DFT results

Formula & Symmetry & Case & Method & Remark & Result \\
\hline
H-terminated Si(111) & - & reaction GeCl4(g) + H* → GeCl3* + HCl(g) (exchange with a surface group; the two bonds swap partners) at a surface Si atom, cell cross-section 1.15 nm² parallel to the surface & RPBE//r2SCAN+rVV10 & not checked against measurements & adsorption energy before reaction (negative if bound) 0.16 eV; energy change on going from the separated reactants to the separated products 0.33 eV; reaction energy ΔE, separated reactants → adsorbed products (before desorption) 0.37 eV; E$_{des}$ (product) -0.04 eV \\
amorphous GaZnO_x (Ga/Zn = 5/1) & - & Ga atom (bonded to 4 O at 1.82 to 1.91 Å) (the higher in coupling of 2 such), pristine structure from quench run 3 & r2SCAN with semicore states & such values missed their lab check; a learned potential made the glass & ⁷¹Ga C_Q 20.5 MHz \\
bare Ir(111) & - & band of the antisymmetric C-H stretch of CH2 bonded to two Ir (one mode per cell) at the reacting site after the step Me* → CH2* + H* (earlier: Me is adsorbed alone), 1.0 nm² cell & r2SCAN+rVV10 & such values missed their lab check in r2SCAN+rVV10; other bonds also changed, which the equation doesn't show; the product may have lower forms & band position (harmonic approximation) 3062 cm⁻¹; anharmonic wavenumber ν̃_anh (Morse approximation) 2925 cm⁻¹; harmonic frequency of the deuterated isotopologue (D replacing H) 2272 cm⁻¹ \\
CaF2(111) & - & reaction Ca* + 2 F* + C2H6(g) → Ca vacancy + CaF(C2H5)(g) + HF(g) at a top Ca atom (originally bonded to 7 F), 1.52 nm² cell & rev-vdW-DF2//r2SCAN+rVV10 & r2SCAN+rVV10 missed its lab check on which materials etch & ΔE$_{rxn}$ per atom removed (overall reaction) 8.80 eV \\
aqueous cleavage of the Si-O bond of Si(OH)3-OAs(OH)2 (a cluster model of arsenic-doped oxide) by H3PO4 with H3O⁺ & - & extra explicit H2O: 3, etchant: 1 mol/L, preassociated, mechanism: associative, path: alternative to lowest found & LC-ωPBE-D3(BJ)/SMD//B3LYP-D4 & this method missed its lab check; a structure keeps a stray imaginary mode & ΔG‡ at 25 °C (maximum rise in G from the reactants or any prior minimum) 59.7 kJ/mol \\
MgO & Fm-3m & F on O's site next to N on O's site, charge +1, spin 1/2, about C2 symmetry, nucleus: Mg with 5 O at 2.05 to 2.11 Å and 1 N at 2.17 Å, 2.17 Å from the atom with the most spin, mean of 2 alike & HSE & the isotropic part lacks core polarization & principal value of A(²⁵Mg) with the lowest magnitude -2.70 MHz; intermediate-magnitude principal value of the ²⁵Mg hyperfine tensor -2.71 MHz; ²⁵Mg principal hyperfine coupling constant of largest magnitude -8.04 MHz \\
amorphous phase of In-Ga-Zn-O with 2:1:3 cation stoichiometry & - & O atom (bonded to 2 In and 2 Zn; 2.81 Å from the defect) at an O vacancy holding one H (charge +1; as H on metal; the missing O was bonded to 1 In, 1 Ga and 1 Zn; nearest metals Zn at 1.9 Å, In at 2.2 Å, In at 3.0 Å, Zn at 3.1 Å and Zn at 3.1 Å) & LAK on r2SCAN geometries & such values missed their lab check; a learned potential made the glass; includes a lasting rearrangement of the glass & ¹⁷O QCC (C_Q) -2.03 MHz \\
corundum (aluminium oxide) & - & pair made of Al-site Y and O-site C ($\mathrm{Y_{Al}}$–$\mathrm{C_{O}}$), spin-1/2 center with charge +3 and roughly C1 symmetry & HSE & - & combined contribution of all aluminum atoms to the net spin magnetisation 0.07 electrons; combined contribution of all carbon atoms to the net spin magnetisation 0.62 electrons; combined contribution of all oxygen atoms to the net spin magnetisation 0.27 electrons; combined contribution of all yttrium atoms to the net spin magnetisation 0.04 electrons \\
an O vacancy with added 2 F near the interface of amorphous Hf0.5Zr0.5O2 on amorphous SiO2 & - & 1.2 Å into the amorphous Hf0.5Zr0.5O2 from interface 1 & HSE & one site in one model; a nearby site is lower; a lower state of another sort isn't counted; a lower structure may be missing; includes a wider rearrangement of the stack; not checked against measurements & defect passivation energy, F$_2$ molecule reference, mid-gap Fermi level of amorphous Hf$_{0.5}$Zr$_{0.5}$O$_2$ (negative = energy released) -7.85 eV; passivation reaction energy ΔE (reactants 2 HF, product H$_2$, negative if exothermic), E$_F$ at amorphous Hf$_{0.5}$Zr$_{0.5}$O$_2$ midgap -2.04 eV \\
monoclinic hafnium dioxide & - & Hf-site Ir ($\mathrm{Ir_{Hf}}$), charge +2, spin 3/2, about C1 symmetry, nucleus: O with 1 Ir at 1.88 Å and 2 Hf at 2.29 to 2.33 Å, 1.88 Å from the atom with the most spin & HSE & the ground state is unsure & ¹⁷O principal hyperfine coupling constant (smallest in magnitude) -9.03 MHz; ¹⁷O HFC principal value A$_{ii}$ (second largest in magnitude) 10.1 MHz; largest-magnitude principal value of the ¹⁷O hyperfine tensor -31.9 MHz; core correction A$_{1c}$ to the ¹⁷O Fermi-contact hyperfine coupling 16.4 MHz \\
the aqueous cleavage of the Si-N bond of Si(NHSiH3)2(NH2)-NHSiH3 (a cluster model of silicon nitride) by OH⁻ with N(CH3)4⁺ & - & 3 further explicit waters, etchant at 1 mol/L, its parts already together, associative path & r2SCAN-D4/SMD//B3LYP-D4 & this method missed its lab check; ωB97M-V's Si-N barriers are far below those from measured etch rates & ΔG‡ at 25 °C (maximum rise in G from the reactants or any prior minimum) 45.3 kJ/mol; log10 of the reaction rate per bond in 1/s from the Eyring equation at 25 °C with the preassociated etchant complex at 1 M 4.9 \\
one Sb adatom at the triangular-microfaceted B step of the Al(111) surface & - & - & transition-state theory on PBEsol with r2SCAN+rVV10's prefactor & the same calculation in r2SCAN+rVV10 missed its lab check on barriers & step-down hop rate per path at 25 °C 77000 s⁻¹; step-down hop rate per path at 100 °C 2.4e+06 s⁻¹; step-down hop rate per path at 250 °C 1.2e+08 s⁻¹; step-down hop rate per path at 400 °C 1e+09 s⁻¹ \\
gaseous Ti(C5Me5)H3⁻ & - & doublet, anion of: trihydrido(pentamethylcyclopentadienyl)titanium & ωB97X-D3(BJ) & - & vibrational zero-point energy 6.484 eV \\
reaction Co(tmeda)Cl2* → Co(tmeda)Cl* + Cl* on Co/Si-terminated CoSi(100) precovered with 3.8 I per nm² & - & 1.56 nm² cell, tmeda: tetramethylethylenediamine & r2SCAN+rVV10//rev-vdW-DF2 & the same calculation in rev-vdW-DF2 missed its lab check on clean surfaces' barriers; the energy of spin polarization is rev-vdW-DF2's; the search may have missed a lower arrangement of the layer; the slab's lower magnetic state isn't used; may be off by tenths of an eV, from the treatment of spin & activation barrier relative to the adsorbed reactant 0.53 eV \\
zinc-blende gallium(III) phosphide & - & Ga-site Pb ($\mathrm{Pb_{Ga}}$), under the most favourable growth conditions for the dopant, Δμ_Pb = -0.04 eV and Δμ_Ga = -1 eV relative to the elemental phases & r2SCAN with HSE06 band edges & not checked against measurements & E$_f$(q = +1, E$_F$ = E$_{VBM}$) 0.21 eV; E$_f$(q = -1, E$_F$ = E$_{VBM}$) 3.73 eV \\
gas-phase protonolysis TS for W(NH$_2$)$_2$Cl$_4$ + NH$_3$ → W(NH$_2$)$_3$Cl$_3$ + HCl & - & step 1 of 2 along the singlet reaction coordinate & ωB97X-D3(BJ) & - & H-Cl bond distance (bond that forms during the reaction) 1.95 angstrom; Mayer bond order (MBO) of the H–Cl bond created during the reaction 0.26 \\